Simulation summary

Compound; Symmetry; Case; Method; γ_surf [J/m²]
tetragonal CuPrSb2(101); P4/nmm; outermost layer Sb, subsurface CuSb; r²SCAN; 0.77
AgPdF6; P-1; (111) surface, ending in 0.5 F (out of AgPdF2) over half a plane of F, half a plane of AgPdF2, half a plane of F, 2 F, AgPdF1.5 (out of AgPdF2) and 2 F; r²SCAN; 0.45
HfFe6Ga6; Immm; (011) surface, ending in half a plane of Fe over 2 Ga; r²SCAN; 1.93
orthorhombic Sr2LiSi3(001); Fddd; outermost layer half a layer of Sr, subsurface LiSi3; r²SCAN; 0.94
tetragonal CuZrGe2(112); P4/nmm; outermost layer Ge, subsurface Zr2Cu2Ge2; r²SCAN; 1.54
triclinic VNbF6(101); P-1; outermost layer half a layer of F, subsurface F; r2SCAN+U; 0.43
Mg(BF4)F; C2/c; (110) surface, ending in half a plane of F over B, half a plane of F and 2 F; r²SCAN; 0.28
cubic Co3ScC(110); Pm-3m; outermost layer half a layer of Co, subsurface ScCoC; r²SCAN; 2.51
tetragonal VGdO4(100); I41/amd; outermost layer O, subsurface GdVO2; r²SCAN; 0.61
hexagonal TiHfP(10-10); P-62m; outermost layer Hf, subsurface P; r²SCAN; 1.95
orthorhombic CuBa2F6(001); Cmce; outermost layer half a layer of F, subsurface F; r²SCAN; 0.53
gamma-CuTi-type AgTi(100); -; outermost layer AgTi, subsurface AgTi; r²SCAN; 1.82